Calculated properties

CCSD(T)//ωB97X-D3(BJ) predicts that the gas-phase dissociative electron attachment e⁻ + IrMe(CO) → Ir(CO)⁻ + CH3 (remark: not checked against measurements) has a thermochemical threshold E$_{th}$(0 K) of 0.96 eV.
PBE0-D3(BJ)//ωB97X-D3(BJ) gives the gas-phase ion-pair formation e⁻ + Me-amd → CH3NCNCH3⁺ + CH3⁻ + e⁻ (parent molecule: the neutral radical of the N,N'-dimethylacetamidinato ligand) (remark: not checked against measurements) a thermochemical threshold E$_{th}$(0 K) of 9.81 eV.
PBE0-D3(BJ)//ωB97X-D3(BJ) predicts that dissociative electron attachment to gas-phase Zr(SiH$_{3}$)Cl$_{3}$ producing ZrCl$_{3}$⁻ and SiH$_{3}$ (remark: not checked against measurements; a ground state's spin is unsure) has a thermochemical threshold E$_{th}$(0 K) of 1.03 eV.
r2SCAN-D4//ωB97X-D3(BJ) gives gas-phase W(CO)(NO)⁺ production via e⁻ + W(CO)$_{2}$(NO) → W(CO)(NO)⁺ + CO + 2e⁻ (remark: not checked against measurements; a ground state's spin is unsure) a thermochemical threshold E$_{th}$(0 K) of 9.80 eV.
ωB97M-V//ωB97X-D3(BJ) gives the gas-phase dissociative electron attachment e⁻ + AlFBr → AlF + Br⁻ (remark: not checked against measurements) a thermochemical threshold E$_{th}$(0 K) of -1.25 eV.
ωB97M-V//ωB97X-D3(BJ) predicts that the gas-phase dissociative electron attachment e⁻ + W(NtBu)2(NMe2)2 → W(NtBu)2(NMe2)⁻ + NMe2 (remark: not checked against measurements) has a thermochemical threshold E$_{th}$(0 K) of 2.35 eV.
PBE0-D3(BJ)//ωB97X-D3(BJ) predicts that the gas-phase dissociative ionization e⁻ + RuCp(allyl) → RuCp⁺ + allyl + 2 e⁻ (remark: not checked against measurements) has a thermochemical threshold E$_{th}$(0 K) of 9.53 eV.
PBE0-D3(BJ)//ωB97X-D3(BJ) gives the gas-phase ion-pair formation e⁻ + TiEt → Ti⁺ + C2H5⁻ + e⁻ (remark: not checked against measurements) a thermochemical threshold E$_{th}$(0 K) of 9.01 eV.
ωB97M-V//ωB97X-D3(BJ) gives the gas-phase dissociative ionization e⁻ + ZnEt(OtBu) → ZnEt + OtBu⁺ (rearranged) + 2 e⁻ (remark: not checked against measurements) a thermochemical threshold E$_{th}$(0 K) of 9.61 eV.
PBE0-D3(BJ)//ωB97X-D3(BJ) predicts that the gas-phase ion-pair formation e⁻ + GeH(OH)2 → GeH(OH)⁺ + OH⁻ + e⁻ (remark: not checked against measurements) has a thermochemical threshold E$_{th}$(0 K) of 10.11 eV.
PBE0-D3(BJ)//ωB97X-D3(BJ) predicts that the gas-phase dissociative electron attachment e⁻ + FeI2(CO)2 → FeI(CO)2 + I⁻ (remark: not checked against measurements; a ground state's spin is unsure) has a thermochemical threshold E$_{th}$(0 K) of -0.90 eV.
CCSD(T)//ωB97X-D3(BJ) predicts that the gas-phase electron-impact dissociative ionization SiCl$_{3}$Br + e⁻ → Cl⁺ + SiCl$_{2}$Br + 2e⁻ (remark: not checked against measurements) has a thermochemical threshold E$_{th}$(0 K) of 17.52 eV.
PBE0-D3(BJ)//ωB97X-D3(BJ) predicts that the gas-phase EI fragmentation SnHBr$_{2}$ + e⁻ → [SnBr$_{2}$]⁺ + H + 2e⁻ (remark: not checked against measurements) has a thermochemical threshold E$_{th}$(0 K) of 10.47 eV.
ωB97M-V//ωB97X-D3(BJ) gives the gas-phase dissociative ionization e⁻ + Ta(NtBu)Br3 → Ta(NtBu)Br2⁺ + Br + 2 e⁻ (remark: not checked against measurements) a thermochemical threshold E$_{th}$(0 K) of 11.76 eV.
PBE0-D3(BJ)//ωB97X-D3(BJ) gives the ionizing electron–molecule collision e + Sc(OH) → OH + Sc⁺ + 2e in the gas phase (remark: not checked against measurements) a thermochemical threshold E$_{th}$(0 K) of 11.21 eV.
ωB97M-V//ωB97X-D3(BJ) predicts that the gas-phase ion-pair formation e⁻ + IrCp(C2H4)(CO) → Ir(C2H4)(CO)⁺ + Cp⁻ + e⁻ (remark: not checked against measurements) has a thermochemical threshold E$_{th}$(0 K) of 10.06 eV.